Simulation summary

Task: estimate the PBE result for a (110)-oriented tetragonal ordered Mg0.5Zn0.5Se surface [No. 123] (13.6 Å film).
Answer: average distance from each atom to its closest neighbor 2.641 Å, slab thickness between the outermost nuclei 11.22 Å and smallest interatomic separation 2.523 Å

Task: estimate the PBE+D3(BJ) result for a 2D sheet of tetragonal FeTe [No. 129] (1 layer).
Answer: average distance from each atom to its closest neighbor 2.548 Å, height difference Δz between the highest and lowest atoms 3.678 Å and unit cell dimension a 3.578 Å